Computed values

RPBE on r2SCAN geometries run on silicon interstitial in amorphous NbN, relaxed from the largest voids, mean over sites (remark: the same calculation in r2SCAN missed its lab check; a learned potential made the glass; other atoms move most in some hops; the glass settled further at some sites; single hops understate the barrier to diffusion) finished: barrier of the easiest single hop = 1.32 eV, solution energy at the easiest hop's saddle (against bulk Si) = 2.04 eV
PBEsol on r2SCAN geometries run on an extra B atom in amorphous TaB2, relaxed from the largest voids, mean over sites (remark: the same calculation in r2SCAN missed its lab check; a learned potential made the glass; single hops understate the barrier to diffusion) finished: barrier of the easiest single hop = 0.96 eV, solution energy at the easiest hop's saddle (against bulk B) = 1.16 eV
PBEsol on r2SCAN geometries run on antimony interstitial in amorphous Ta₇₅Si₂₅, relaxed from the largest voids, mean over sites (remark: the same calculation in r2SCAN missed its lab check; a learned potential made the glass; other atoms move most in some hops; single hops understate the barrier to diffusion) finished: barrier of the easiest single hop = 1.48 eV, solution energy at the easiest hop's saddle (against bulk Sb) = 3.26 eV
r²SCAN run on sodium interstitial in amorphous Cu₅₀Zr₅₀, relaxed from the largest voids, mean over sites (remark: this method missed its lab check; a learned potential made the glass; single hops understate the barrier to diffusion) finished: barrier of the easiest single hop = 1.11 eV
r²SCAN run on gold interstitial in amorphous Ni₆₀Nb₄₀, relaxed from the largest voids, mean over sites (remark: this method missed its lab check; a learned potential made the glass; single hops understate the barrier to diffusion) finished: barrier of the easiest single hop = 1.16 eV
PBEsol on r2SCAN geometries run on boron interstitial in amorphous TiSi, relaxed from the largest voids, mean over sites (remark: the same calculation in r2SCAN missed its lab check; a learned potential made the glass; the glass settled further at some sites; single hops understate the barrier to diffusion) finished: barrier of the easiest single hop = 0.81 eV, solution energy at the easiest hop's saddle (against bulk B) = 0.76 eV
RPBE on r2SCAN geometries run on sodium interstitial in amorphous Ru₄₆W₂₈N₂₆, relaxed from the largest voids, mean over sites (remark: the same calculation in r2SCAN missed its lab check; a learned potential made the glass; the glass settled further at some sites; other atoms move most in some hops; single hops understate the barrier to diffusion) finished: barrier of the easiest single hop = 1.41 eV, solution energy at the easiest hop's saddle (against bulk Na) = 2.23 eV
r²SCAN run on an extra Sb atom in amorphous TaB2, relaxed from the largest voids, mean over sites (remark: this method missed its lab check; a learned potential made the glass; other atoms move most in some hops; single hops understate the barrier to diffusion) finished: barrier of the easiest single hop = 2.75 eV, solution energy at the easiest hop's saddle (against bulk Sb) = 6.65 eV